Computed values

According to HSE03, PdAu3Al (space group C2/m, No. 12) has a D(E) averaged from about 0.4 eV below to about 0.4 eV above E_F of 0.263 states/eV per atom.

At the r2SCAN level, neutral Va_O in ytterbium oxysulfide (Yb2O2S) (space group P-3m1, No. 164) (30-atom supercell) (remark: doubtful) shows a D(E) averaged from about 0.4 eV below to about 0.4 eV above E_F of 4.246 states/eV per atom.